Simulation summary

Within r2SCAN on r2SCAN+rVV10 geometries, one Kr atom in OSG (SiCOH) with one methyl group per Si atom (modeled as Si₂₂C₂₂O₃₃H₆₆) (at the migration bottleneck of one glass model, centred 1.96 Å from the nearest atom before gas insertion, tightest contact 2.66 Å from guest Kr to host H) (remark: not checked against measurements; the glass is a bond-switching model) is found to have a barrier to permeation (highest point of the easiest path through the glass, relative to the free gas) of 0.95 eV and a barrier to diffusion (highest point of the easiest path through the glass, relative to the lowest site) of 0.87 eV.
One triplet O2 molecule in a-Nb₂O₅ (at one cell's bottleneck, in a ring of 7 Nb and 7 O atoms, centred 2.05 Å from the nearest atom of the undisturbed glass, closest contact O to O 2.31 Å) was studied in r2SCAN+rVV10 (remark: not checked against measurements; a learned potential made the glass; bonds of the glass change; the search can miss sites where the gas takes an electron or reacts), where its barrier to permeation (highest point of the easiest path through the glass, relative to the free gas) equals 1.43 eV, its barrier to diffusion (highest point of the easiest path through the glass, relative to the lowest site) equals 1.75 eV and its zero-point correction to the barrier to permeation equals 0.06 eV.
Within r2SCAN on r2SCAN+rVV10 geometries, one NH3 molecule in amorphous SiOₓ with x = 1.5 (modelled as Si44O66) (at one cell's bottleneck, in a ring of 8 Si and 7 O atoms, centred 1.72 Å from the nearest atom of the undisturbed glass, closest contact H to O 1.90 Å) (remark: not checked against measurements; the glass is a bond-switching model; for the intact gas, which may also react with the glass) is found to have a barrier to permeation (highest point of the easiest path through the glass, relative to the free gas) of 0.92 eV and a barrier to diffusion (highest point of the easiest path through the glass, relative to the lowest site) of 1.38 eV.